Computed values

Compound; Space group; Case; Method; Remark; Result; measured
alpha-B2O3; P3121; started as P31; MACE-MPA-0 (machine-learned potential); -; formation energy per atom -2.54 eV per atom; formation enthalpy -1272.8 kJ/mol (hexagonal, 298 K)
VMoB; Cmcm; -; DFT (PBEsol); -; formation energy per atom -0.53 eV per atom; -
cubic Cs₂RbRhO₆; Fm3̄m, cubic; +1% biaxial strain in the (001) plane; r2SCAN meta-GGA; -; average volume per atom 19.5 Å³ per atom; -
orthorhombic PbSnMgSe₃; Imm2, orthorhombic; -; HSE06 hybrid DFT; -; computed smallest direct gap 1.249 eV; -
monoclinic CaSc₂TiP₄; P2/m, monoclinic; -; vdW-DF-cx; doubtful: it includes the strain energy of another functional's geometry; formation energy per atom -1.33 eV per atom; -
orthorhombic In₂STe₂; Imm2, orthorhombic; -; DFT (PBEsol); -; average volume per atom 32.0 Å³ per atom; -
tetragonal Mg₄CoSTe₄; I4̄, tetragonal; -; AM05; -; "hole eff. mass (directional harmonic avg.) 1.810 m0; maximum local spin moment 2.150 Bohr magnetons"; -
tetragonal CaIrAl₄Si₂; P4/mmm, tetragonal; -; optB88-vdW; -; mean density of states in a window of roughly ±0.2 eV centred on EF 0.205 states/eV per atom; -
cubic Zn₃CuO; Pm3̄m, cubic; on the lattice of Ni3CuO; PET-OMat-S (machine-learned potential); -; "longitudinal wave velocity of the polycrystalline aggregate 5.826 km s⁻¹; polycrystalline transverse sound velocity 2.170 km s⁻¹; ΘD (elastic) 324.0 K"; -
orthorhombic Ca₂MgCo₂; Immm, orthorhombic; -; r2SCAN+SOC; -; "mean density of states in a window of roughly ±0.2 eV centred on EF 0.868 states/eV per atom; maximum local spin moment 1.295 Bohr magnetons; largest orbital moment magnitude on any atom 0.076 Bohr magnetons"; -
La2NiO4; I4/mmm; -; PBEsol+SOC; not the ground state; magnetic moment per atom 0.12 μ_B/atom; -
CN; F-43m; -; r2SCAN meta-GGA; -; "ρ 3.441 g cm⁻³; mean nearest-neighbor separation 1.598 Å; length of lattice vector a 3.690 Å; minimum distance from C to any other atom 1.598 Å"; -
tetragonal Li₂ZnGeS₄; I4̄2m, tetragonal; -; DFT-LDA; doubtful: it includes the strain energy of another functional's geometry; formation energy per atom -0.96 eV per atom; -
cubic HfIrSn; F4̄3m, cubic; -; mBEEF; -; average volume per atom 20.5 Å³ per atom; -
rhombohedral TaNb₂WC₄; R3m, rhombohedral; R3m order with 20% unlike pairs; HSE06 hybrid DFT; -; mean density of states in a window of roughly ±0.4 eV centred on EF 0.301 states/eV per atom; -
rhombohedral CdS (cadmium(II) sulfide); R3m, rhombohedral; at 4.5 GPa; DFT (PBEsol); -; electron band mass 0.13 m0; CdS (hexagonal, P63mc) at ambient pressure: electron mass 0.21 m_e